Calculated properties

Task: estimate the HSE06 result for RhMoTa6 (#65) (remark: without LO-TO splitting).
Answer: top optical phonon 225 cm-1

Q: What does PET-MAD-S 1.6 (machine-learned potential) give for ordered VW0.5Mo0.5 (#225) (remark: without LO-TO splitting)?
A: The top optical phonon is 262 cm-1.

Q: What does PET-OMAD-S (machine-learned potential) give for Mo2VNb (#225) (remark: without LO-TO splitting)?
A: The top optical phonon is 273 cm-1.

Q: What does PBEsol give for Y2MgN (#194) (remark: without LO-TO splitting)?
A: The top optical phonon is 401 cm-1.

Task: estimate the EAM (force field) result for L21 AlFeCo2 (ε_biax = -2% in the (001) plane) (remark: without LO-TO splitting).
Answer: top optical phonon 343 cm-1

Q: What does MACE-MPA-0 (machine-learned potential) give for BaZrCo2 (P4/mmm) (remark: without LO-TO splitting)?
A: The top optical phonon is 168 cm-1.

Task: estimate the HSE06 result for MoPt2-type Ni2Cr (remark: without LO-TO splitting).
Answer: top optical phonon 293 cm-1

Task: estimate the PBEsol result for RhMo2Ti3 (#123) (remark: without LO-TO splitting).
Answer: top optical phonon 299 cm-1

Q: What does PET-MAD-S 1.6 (machine-learned potential) give for ZrRhPtAu (Pmmm) (remark: without LO-TO splitting)?
A: The top optical phonon is 186 cm-1.

Q: What does r2SCAN give for Zn3MgSe3Te (#156) (ε_biax = -1% in the (11-20) plane) (remark: without LO-TO splitting)?
A: The top optical phonon is 311 cm-1.

Task: estimate the r2SCAN+D3(BJ) result for Li2InGaSe4 (I-4) (+3% uniaxial strain along [001]) (remark: without LO-TO splitting).
Answer: top optical phonon 374 cm-1

Task: estimate the HSE06 result for kesterite ZnCu2GeS4 (under biaxial strain of +3% in the (110) plane, other dimensions fixed) (remark: without LO-TO splitting).
Answer: top optical phonon 359 cm-1